Simulation summary

At the HSEsol level, neutral antisite Bi on the Se sublattice in ScBiSe (space group P4/nmm, no. 129) (24-atom cell) shows a density of states within about 0.4 eV of the Fermi level of 0.382 states/eV per atom.

According to r2SCAN+SOC, neutral antisite Hf on the Te sublattice (site 4 of 4) in Hf3TiSe4Te4 (space group P3m1, no. 156) (36-atom cell) has a density of states within about 0.4 eV of the Fermi level of 0.447 states/eV per atom.

At the r2SCAN meta-GGA level, a C atom occupying a N lattice site (site 2 of 6) in HfZrTi4N6 (space group P3m1, no. 156) (1 in 24) shows a density of states within about 0.4 eV of the Fermi level of 0.384 states/eV per atom.

According to HSE06 hybrid DFT, a neutral O-site vacancy (next to 2 V and 1 W) in W2TiVO8 (space group P2/m, no. 10) (24-atom cell) (remark: not the ground state) has a density of states within about 0.4 eV of the Fermi level of 0.067 states/eV per atom, a spin polarisation near the Fermi level of 53.52 %, a net spin moment of the cell of 6 μB and a largest spin moment on one atom of 1.943 μB.

At the r2SCAN meta-GGA level, Au substituting for Cu (5-fold site) in Sr2MnCu3As4 (space group P-4m2) (16.7% Au) (remark: not the ground state) shows a density of states within about 0.4 eV of the Fermi level of 0.210 states/eV per atom, a spin polarisation near the Fermi level of -0.11 %, a net spin moment of the cell of 9.809 μB and a largest spin moment on one atom of 4.252 μB.

According to WC, Na substituting for Sr (13-fold site) in Ba5Sr5Mg2 (space group C2/m) (1 in 15) has a density of states within about 0.4 eV of the Fermi level of 1.208 states/eV per atom.

At the DFT (PBEsol) level, a P atom occupying a N lattice site in Zr2TiMo3N6 (space group P312, no. 149) (1 in 18) shows a density of states within about 0.4 eV of the Fermi level of 0.342 states/eV per atom.

At the HSE12s level, Zn3Al (space group I4/mmm, no. 139) shows a density of states within about 0.4 eV of the Fermi level of 0.260 states/eV per atom.

According to HSE06 hybrid DFT, an In atom occupying a Zn lattice site (site 1 of 2) in AgZn2Ga (space group R3m, no. 160) (12.5% In) has a density of states within about 0.4 eV of the Fermi level of 0.276 states/eV per atom.

According to HSE06 hybrid DFT, the neutral Zn self-interstitial in MgLa2Zn3Al4 (space group P-4m2, no. 115) (30-atom cell) has a density of states within about 0.4 eV of the Fermi level of 0.236 states/eV per atom.

At the DFT (PBEsol) level, La3Ag2NiSn3 (space group P-62m, no. 189) shows a density of states within about 0.4 eV of the Fermi level of 0.671 states/eV per atom.

At the DFT (PBEsol) level, a neutral Ca-site vacancy (14-fold site) in Ca3PdAg2 (space group P4/mmm, no. 123) (24-atom cell) (remark: doubtful) shows a density of states within about 0.4 eV of the Fermi level of 0.498 states/eV per atom.